Calculated properties

- tetragonal YSi2 (001) on top of BaPdS2 (010): r2SCAN+rVV10 with HSE06 band edges (remark: this method failed a lab check: a barrier's change between two metals on one substrate) E_c − E_F at the interface 0.0940 eV, E_F − E_v at the interface 1.11 eV
- film of SrSi on Ge (100): DFT (r2SCAN) interfacial energy per unit area (γ_int) -0.266 J m⁻²
- orthorhombic SrZrO3 (001)/ZnRh2O4 (110) stack, fit 2: r2SCAN+rVV10 work of separation 2.89 J m⁻², shortest interatomic distance across the interface 1.90 Å, interface dipole potential step ΔV -0.839 eV
- Ti2AlC (0001)/SiC (111)B (F-43m) stack: r2SCAN+rVV10 (remark: this method failed a lab check: work of separation) work of separation 6.46 J m⁻²
- hexagonal Co (0001)/Ni (111) stack: r2SCAN+rVV10 work of separation 5.05 J m⁻², shortest interatomic distance across the interface 2.46 Å, Φ(Co) − Φ(Ni) 0.140 eV
- ThGe (100)/TiSi (210) stack: r2SCAN+rVV10 work of separation 2.15 J m⁻², shortest interatomic distance across the interface 2.38 Å, Φ(ThGe) − Φ(TiSi) -0.519 eV
- SrBiO3 (10-1)/ZnTe (110) stack: r2SCAN+rVV10 work of separation 1.18 J m⁻², shortest interatomic distance across the interface 1.88 Å, interface dipole potential step ΔV -0.799 eV
- Pm-3m KZnF3(110) on Fm-3m CeO2(110): r2SCAN+rVV10 with HSE06 band edges valence band offset E_v(KZnF3) − E_v(CeO2) -1.79 eV, conduction band offset E_c(KZnF3) − E_c(CeO2) 1.11 eV
- Sc2O3 (110) covered by CuPd (110): r2SCAN+rVV10 (remark: this method failed a lab check: a work of adhesion's change between two substrates) work of separation 1.24 J m⁻², work of adhesion (lesser of the work of separation and twice the metal surface energy) 1.24 J m⁻², wetting angle 111 °
- Mn4FeGa3 (P-31m), (10-12) surface: DFT (r2SCAN) work function φ 4.44 eV
- TiFe6Ge6 (P6/mmm): DFT (r2SCAN) heat of formation -0.15 eV per atom
- HfSiO4 (100) covered by In (101): r2SCAN+rVV10 interfacial distance 2.31 Å
- Ti3AlN (110) on top of CaIn2P2 (10-10): r2SCAN+rVV10 with HSE06 band edges (remark: this method failed a lab check: a barrier's change between two metals on one substrate) E_c − E_F at the interface 1.13 eV, E_F − E_v at the interface 0.0143 eV
- Ge (110)/Cu3TaTe4 (100) stack: r2SCAN+rVV10 work of separation 0.674 J m⁻², shortest interatomic distance across the interface 2.46 Å, interface dipole potential step ΔV 0.703 eV
- CoSi2 (111)/zinc-blende BN (110) stack: r2SCAN+rVV10 (remark: this method failed a lab check: work of separation) work of separation 1.14 J m⁻²
- Fm-3m Al(110) on F-43m ScPtSb(110), fit 2: r2SCAN+rVV10 shortest interatomic distance across the interface 2.52 Å, interface dipole potential step ΔV 0.0219 eV
- Pnnm RuSb2(110) on P63/mmc MoSe2(0001), fit 2: r2SCAN+rVV10 work of separation 0.386 J m⁻², shortest interatomic distance across the interface 3.27 Å, interface dipole potential step ΔV -0.167 eV
- amorphous Sc2Zr2O7 on 4H-SiC: r2SCAN with hybrid band edges (remark: a learned potential made the glass) hole tunneling barrier 2.08 eV
- Ni2HfSb (P63/mmc): DFT (PBEsol) atomic volume 15.3 Å^3/atom
- CdBr2 (0001) [4H polytype]/MgV2O6 (201) stack: r2SCAN+rVV10 work of separation 0.179 J m⁻², shortest interatomic distance across the interface 3.01 Å, interface dipole potential step ΔV -0.0886 eV
- Pd3Sn (100)/Na3PaF8 (001) stack: r2SCAN+rVV10 shortest interatomic distance across the interface 2.89 Å, interface dipole potential step ΔV 1.94 eV
- tetragonal YSi2 (001)/Ni2Si (100) stack: r2SCAN+rVV10 work of separation 3.37 J m⁻², shortest interatomic distance across the interface 2.20 Å, Φ(YSi2) − Φ(Ni2Si) 0.0164 eV
- Al3Tc on amorphous ZrO2: DFT (r2SCAN) (remark: a learned potential made the glass) vacuum work function of the separated metal slab 4.17 eV, ideal work of separation with unrelaxed surfaces 2.13 J m⁻²
- L21 Fe2TiSi: DFT (r2SCAN) in-plane strain for the best match to the InP(001) substrate without symmetry breaking 4.6 %, smallest commensurate supercell area on InP(001) with strain ≤ 2% 140 Å², ε_misfit for the best simple lattice match to InP(001) without symmetry breaking 4.64 %, misfit strain for the best simple lattice match to InP(001) 4.6 %
- ThO2 (110)/MgSe (100) stack: r2SCAN+rVV10 work of separation 1.13 J m⁻², shortest interatomic distance across the interface 2.06 Å, interface dipole potential step ΔV -1.97 eV
- P6/mmm ScB2(10-11) on Aea2 Si2CN4(100): r2SCAN+rVV10 (remark: this method failed a lab check: work of separation) work of separation 2.12 J m⁻²
- KNbO3/LaScO3 interface on a (001) KNbO3 substrate: a dielectric-dependent hybrid with spin–orbit coupling (remark: this method failed a lab check: barrier for electrons) conduction band offset E_c(LaScO3) − E_c(KNbO3) 3.20 eV
- MgCl2/BiITe van der Waals heterostructure: r2SCAN+rVV10 adhesion energy 9.07 meV Å⁻², interlayer distance 3.64 Å, potential step due to the interface dipole -0.0791 eV
- a-Al0.8Ga0.2O1.5 in contact with GaN: r2SCAN with hybrid band edges (remark: a learned potential made the glass; this method failed a lab check: barrier for electrons) electron tunneling barrier 2.12 eV
- (111) Cu2TeCl surface (I-42d): r2SCAN+rVV10 surface formation energy 0.23 J m⁻²
- Pd4Se (001)/Ti5Al2C3 (0001) stack: r2SCAN+rVV10 work of separation 4.96 J m⁻², shortest interatomic distance across the interface 2.56 Å, Φ(Pd4Se) − Φ(Ti5Al2C3) -0.0702 eV
- P-3m1 MgCl2(0001) on Fd-3m Ge(111), fit 2: r2SCAN+rVV10 work of separation 0.192 J m⁻², shortest interatomic distance across the interface 3.49 Å, interface dipole potential step ΔV -0.188 eV